Compound & Symmetry & Case & Theory & Remark & Formation enthalpy [eV atom⁻¹] & experiment \\
\hline
Al4HfTiO10 & Amm2 & - & LAK & doubtful: it includes the strain energy of another functional's geometry & -3.41 & - \\
NbPtS$_4$ & P2/m, no. 10 & - & DFT (LDA) & - & -0.87 & - \\
GeTe & Ibam, no. 72 & - & rev-vdW-DF2 & - & 0.07 & GeTe (R3m): formation enthalpy = -33.4 kJ/mol, or -0.173 eV/atom (298 K) \\
ordered Cs$_{0.5}$Rb$_{0.5}$LuSe$_2$ & P1, no. 1 & - & PBE+D3(BJ) & doubtful: it includes the strain energy of another functional's geometry & -1.81 & - \\
Tl$_2$SbBi & P4/mmm, no. 123 & - & PET-OMat-S (machine-learned potential) & doubtful: it includes the strain energy of another functional's geometry & 0.03 & - \\
Na$_2$BiSbO$_4$ & C2, no. 5 & C2 atomic arrangement with 67% mixed pairs & DFT-PBE & - & -1.41 & - \\
WTi$_3$Si$_4$ & Pmm2, no. 25 & - & PET-MAD-S 1.6 (machine-learned potential) & - & -0.35 & - \\
CoCu & P$\bar{6}$m2, no. 187 & - & DFT-PBE & - & 0.15 & - \\
Sc$_4$GeO$_8$ & C2/m, no. 12 & - & DFT-PBEsol & - & -3.13 & - \\
TaNbCN & P4/mmm, no. 123 & - & PET-OMat-S (machine-learned potential) & - & -0.77 & - \\
ordered In$_{0.5}$Ga$_{0.5}$Se & P$\bar{6}$m2, no. 187 & - & r2SCAN+D4 & doubtful: it includes the strain energy of another functional's geometry & -0.65 & - \\
LaY$_3$Ni$_2$Si$_6$ & P6/mmm, no. 191 & - & DFT-PBE & - & -0.86 & - \\